Calculated properties

Ag on Si's site in alpha-quartz SiO2 in P3221 (charge -2, spin 1/2, about C2 symmetry, nucleus: O with 2 Si at 1.59 to 1.64 Å, 4.67 Å from the atom with the most spin, mean of 2 alike) was studied in r2SCAN on HSE06 geometries (remark: in a test radical the isotropic part was over 25% off the all-electron value), where its ¹⁷O isotropic hyperfine coupling constant equals -4.48 MHz and its axial component of the ¹⁷O hyperfine tensor, (A∥ − A_iso)/2 equals -0.70 MHz.